Computed values

crystal; space group; functional; mass per unit volume [g/cc]; decomposition energy ΔE_d (compound minus competing phases) [meV/atom]; cohesive energy per atom [eV atom⁻¹]; electronic DOS g(E_F) [per eV per atom]
Ac-Rh-Sn compound AcRh2Sn2; P4/nmm, #129; r2SCAN; 9.82; -49; 4.98; 0.69